Crystal & Case & Theory & Remark & Equilibrium trap charge state with E$_{F}$ at E$_{v}$ of a-In$_{2}$O$_{3}$ [e] & Stable charge q with the Fermi energy at the amorphous In$_{2}$O$_{3}$ conduction-band edge [e] \\
\hline
near-interface Ga_In in an a-HfO$_{2}$/a-In$_{2}$O$_{3}$ stack & 3.1 Å into the amorphous In2O3 from interface 1 & r2SCAN & one site in one model; shallow levels aren't counted & 2 & 0.00 \\